DFT results

When an oxygen interstitial in AlSb (defect charge of -2) is calculated with r2SCAN, the distance from O to Sb (the 4th to 6th nearest Sb) is 3.41 Å and the stretching force constant between O and Sb (the 4th to 6th nearest Sb) is 0.9 eV/Å².